formula, space group, system, functional, remark, result
wurtzite GaN, P63mc, "Ca on Ga's site next to Mg on Ga's site, charge 0, spin 1, about C1 symmetry", hybrid DFT (HSE06), -, spin population summed over all Ca atoms 0.09 electrons; spin population summed over all Ga atoms -0.04 electrons; spin population summed over all Mg atoms 0.00 electrons; spin population summed over all N atoms 1.95 electrons
monoclinic hafnium dioxide, -, "calcium atom occupying a hafnium lattice site, -1 charge state, S = 1/2, symmetry close to C1", hybrid DFT (HSE06), this charge is never the stable one, spin population summed over all Ca atoms 0.00 electrons; spin population summed over all Hf atoms -0.03 electrons; spin population summed over all O atoms 1.03 electrons